Calculated properties

r²SCAN+rVV10 run on bare NiAl(110), Se atom (bonded to 2 Ni and 2 Al of the surface) of reacted H2Se (split into Se (on Al and Ni) and 2 × H (on Ni)), coverage 1.08 per nm² (remark: other products may be lower) finished: length of the Se-Ni bond to the substrate = 2.41 angstrom, length of the Se-Al bond to the substrate = 2.54 angstrom, height z (z = 0 at the top heavy atom of the adsorbate-free surface) = 1.6 angstrom